First-principles data

monoclinic V9Zn2Si16 (space group C2), middle one of the dopant pairs; BEEF-vdW; density of states within about 0.4 eV of the Fermi level 0.445 states/eV per atom
2H-TaSe2, tantalum-site iron (Fe_Ta), 1/8 substitution; TM; density of states within about 0.4 eV of the Fermi level 0.488 states/eV per atom; spin polarisation near the Fermi level 0.82 %; net spin moment of the cell 0.698 μB; largest spin moment on one atom 0.216 μB
tetragonal HfCu2Si2 (space group I4/mmm), silicon-site zinc (Zn_Si), 1/10 substitution; r2SCAN+SOC; density of states within about 0.4 eV of the Fermi level 0.199 states/eV per atom
rock-salt GaTe (space group Fm-3m); DFT (PBEsol); density of states within about 0.4 eV of the Fermi level 0.376 states/eV per atom
monoclinic V3Mo8 (space group C2/m), vanadium-site niobium (Nb_V) (site 2 of 2), 1/9 substitution; DFT (r2SCAN); density of states within about 0.4 eV of the Fermi level 0.540 states/eV per atom
Ca4MgAg (space group P4/mmm), neutral Mg-on-Ca antisite (4-fold site), 24-atom cell; DFT (PBEsol); density of states within about 0.4 eV of the Fermi level 0.881 states/eV per atom
tetragonal Sc2TiSnN (space group P4/mmm), tin-site iron (Fe_Sn), 12.5% Fe doping; DFT (r2SCAN) (remark: doubtful: the cells may be in different spin or electronic states, so their differences needn't come from the stated change); density of states within about 0.4 eV of the Fermi level 0.607 states/eV per atom
monoclinic AuO (space group C2/c), neutral gold monovacancy (V_Au) (next to 4 O), 32-atom supercell; hybrid DFT (HSE06); density of states within about 0.4 eV of the Fermi level 0.176 states/eV per atom
orthorhombic YGa3As2N2 (space group Pmm2); r2SCAN+rVV10; density of states within about 0.4 eV of the Fermi level 0.107 states/eV per atom
Sc2InN (space group Cmcm), neutral Sc vacancy (4-fold site), 32-atom cell; HSEsol; density of states within about 0.4 eV of the Fermi level 0.386 states/eV per atom
triclinic ZrGe3S2Se6 (space group P1); DFT-LDA; density of states within about 0.4 eV of the Fermi level 0.387 states/eV per atom
Na5Li3 (space group Im-3m), Bi substituting for Na (next to 8 Na), 1 in 20; HSE12s; density of states within about 0.4 eV of the Fermi level 0.398 states/eV per atom
rock-salt InSe (space group Fm-3m), indium-site strontium (Sr_In), 1/16 substitution; DFT (r2SCAN); density of states within about 0.4 eV of the Fermi level 0.417 states/eV per atom
EuBi2O4Br (space group P4/mmm), Y substituting for Eu, 1 in 4; DFT (PBEsol); density of states within about 0.4 eV of the Fermi level 0.507 states/eV per atom; spin polarisation near the Fermi level 99.62 %; net spin moment of the cell 18 μB; largest spin moment on one atom 6.066 μB
RuCo2Ni2Si10 (space group I4/mmm), Sn substituting for Si (next to 2 Co, 2 Ni and 6 Si), 5% Sn; DFT (PBEsol) (remark: doubtful: this method may have relaxed the cell to another structure than the given one); density of states within about 0.4 eV of the Fermi level 0.319 states/eV per atom
Fe4PtNi3 (space group P4/mmm), neutral Fe vacancy, 32-atom cell; DFT (r2SCAN); density of states within about 0.4 eV of the Fermi level 0.646 states/eV per atom; spin polarisation near the Fermi level -56.63 %; net spin moment of the cell 54.71 μB; largest spin moment on one atom 3.204 μB
tetragonal CrPt2Ni (space group P4/mmm), chromium-site tungsten (W_Cr), 25% W doping; DFT (PBEsol); density of states within about 0.4 eV of the Fermi level 0.993 states/eV per atom; spin polarisation near the Fermi level 52.66 %; net spin moment of the cell 9.169 μB; largest spin moment on one atom 2.827 μB
monoclinic V2Al3 (space group C2/m), aluminum-site germanium (Ge_Al) (14-fold site), 11.1% Ge doping; hybrid DFT (HSE06) (remark: doubtful: the average over energy may be far from the value at the Fermi level itself, and can even change the other way); density of states within about 0.4 eV of the Fermi level 0.237 states/eV per atom
monoclinic TiSn2PtS8 (space group P2/m), neutral sulfur antisite on the tin site (S_Sn) (site 1 of 2), 24-atom supercell; OFR2; density of states within about 0.4 eV of the Fermi level 0.182 states/eV per atom
hexagonal NbMo3Se8 (space group P-6m2); DFT-LDA; density of states within about 0.4 eV of the Fermi level 0.238 states/eV per atom
orthorhombic Fe3NiGa12 (space group Amm2); DFT-LDA; density of states within about 0.4 eV of the Fermi level 0.376 states/eV per atom; largest spin moment on one atom 0.000 μB
monoclinic MnFe2Pt2Ni5 (space group C2/m), neutral platinum monovacancy (V_Pt), 30-atom supercell; hybrid DFT (HSE06); density of states within about 0.4 eV of the Fermi level 0.295 states/eV per atom; spin polarisation near the Fermi level -34.64 %; net spin moment of the cell 45.65 μB; largest spin moment on one atom 3.954 μB
rhombohedral Ir3Al4 (space group R-3m); DFT (PBEsol); density of states within about 0.4 eV of the Fermi level 0.393 states/eV per atom
L12 Pt3In (space group Pm-3m), platinum-site bismuth (Bi_Pt), 8.33% Bi doping; DFT (PBEsol); density of states within about 0.4 eV of the Fermi level 0.372 states/eV per atom
tetragonal CrN (space group I4/mmm), chromium-site cadmium (Cd_Cr), 1/16 substitution; hybrid DFT (HSE06); density of states within about 0.4 eV of the Fermi level 0.181 states/eV per atom; spin polarisation near the Fermi level -29.50 %; net spin moment of the cell 3.942 μB; largest spin moment on one atom 2.559 μB
cubic V3Al (space group Pm-3n), aluminum-site ruthenium (Ru_Al), 1/8 substitution; DFT (PBEsol); density of states within about 0.4 eV of the Fermi level 1.321 states/eV per atom; net spin moment of the cell 0.000 μB; largest spin moment on one atom 0.000 μB
tetragonal ScNbPd14 (space group P4/mmm), neutral palladium monovacancy (V_Pd) (site 4 of 5), 32-atom supercell; DFT (PBEsol); density of states within about 0.4 eV of the Fermi level 0.987 states/eV per atom
trigonal Ti6CoSe2 (space group P31m); MVS; density of states within about 0.4 eV of the Fermi level 0.713 states/eV per atom
tetragonal Pd4AuZn5 (space group P4/mmm), neutral zinc monovacancy (V_Zn) (site 1 of 3), 40-atom supercell; DFT (r2SCAN); density of states within about 0.4 eV of the Fermi level 0.253 states/eV per atom
Hf2ZrNi (space group Pnma); BEEF-vdW; density of states within about 0.4 eV of the Fermi level 1.053 states/eV per atom
Sn4Si4C3Ge5 (space group P1); HSE03; density of states within about 0.4 eV of the Fermi level 0.069 states/eV per atom
triclinic TaWS3Te (space group P1), neutral tungsten antisite on the tantalum site (W_Ta) (6-fold site), 24-atom supercell; MS2; density of states within about 0.4 eV of the Fermi level 0.369 states/eV per atom